Calculated properties

r²SCAN run on Zr3Cu4Ge4 in No. 71, (121)-oriented surface (remark: on (121), with the saddle 0.22 eV below the gas) finished: r2SCAN NH3(g) dissociative chemisorption barrier = 0.00 eV